Calculated properties

Compound & Symmetry & Case & Method & Remark & E_vac − E_VBM [eV] \\
\hline
SrAsH & P2_1/m & (110) slab, 6.3 Å thick film & BEEF-vdW & - & 3.95 \\
SrSbS2I & P2_1/m & (110) slab, 16.8 Å thick film & r2SCAN & - & 6.10 \\
YWN3 & C2/m & (010) slab, 3.6 Å thick film & HSE12s & - & 5.77 \\
CdHgOSe & Pca2_1 & (100) slab, 13.4 Å thick film & PBEsol & - & 5.44 \\
ordered Mg0.5Zn0.5O & Pmma & (100) slab, 19.1 Å thick film & PBEsol & - & 5.18 \\
SnTeS4 & P2/m & sheet, 1 layer & optPBE-vdW & - & 6.09 \\
As2Se3 & P-3m1 & 2D slab, 3-layer & LDA & - & 5.29 \\
Sn4GeS5Se5 & - & neutral Se-on-S antisite (site 4 of 5) in a sheet, cell size N_atoms = 30 & HSE06 & doubtful & 6.80 \\
Ga3AlAs2Sb2 & Cm & (010) surface, 8.4 Å film & HSE06 & - & 5.22 \\
Cd4FeOSe4 & I-4 & (100) surface, 4.5 Å film & r²SCAN+rVV10 & - & 5.24 \\
Ga3N2P & P3m1 & (11-20) slab, 6.8 Å thick film & HSE12 & - & 5.81 \\
Zr2NiS4 & Cm & (010) slab, 9.1 Å thick film & SG4 & - & 4.62 \\
ordered SnS0.5Se1.5 & P2/m & 2D slab, 1 layer thick & rev-vdW-DF2 & doubtful & 6.30 \\
Hg2SnSiAs4 & I-4 & (100) slab, 15.0 Å thick film & r2SCAN & - & 4.87 \\
HgZn3STe3 & P3m1 & (11-20) slab, 8.5 Å thick film & BEEF-vdW & - & 5.48 \\
InSn2Sb & I-42d & (110) slab, 4.6 Å thick film & LDA & - & 4.45 \\
hexagonal LaH3O3 & - & (0001) slab, 5.7 Å thick film & r²SCAN+D3(BJ)+SOC & - & 5.73 \\
SrTcO3 & C2/m & (110) slab, 10.4 Å thick film & r²SCAN+D3(BJ)-ATM & - & 3.77 \\
LuScS2Br2 & - & neutral Lu-on-Sc antisite in a sheet, 36-atom cell & BEEF-vdW & doubtful & 7.05 \\
YCuO3 & Pnma & (100) slab, 9.3 Å thick film & PBEsol+U & - & 5.81 \\
InBiTe2 & R3m & (11-20) slab, 6.6 Å thick film & r2SCAN & - & 4.57 \\
Sr2NiO3Cl & - & (100) film, about 8 Å thick, with Mn for the outermost Ni & HSE12 & - & 5.14 \\
Sr2Sn & Pnma & (001) slab, 5.0 Å thick film & PBEsol & - & 0.78 \\
In4N3As & P3m1 & (11-20) slab, 3.7 Å thick film & N12 & - & 5.02 \\